Computed values

crystal; symmetry; system; method; result
VPt4Pd2; C2/m; (100) surface, 8.6 Å film; r²SCAN; electronic density of states near the Fermi level (within about 0.2 eV) 1.110 states/eV per atom
Pt₁₂Ni₃Cu; P4/mmm; silver on the platinum site (site 3 of 5), 4.17% Ag; PBEsol; "unit-cell edge length a 3.827 Å; unit cell dimension c 15.37 Å; average bond length at the dopant site (12 nearest neighbors) 2.719 Å; relative change in volume per atom 0.254 %"